formula; space group; system; theory; density of states within about 0.4 eV of the Fermi energy [states/eV per atom]
ZrYB4; P6/mmm; neutral Zr(Y), 24 atoms/cell; LDA; 0.194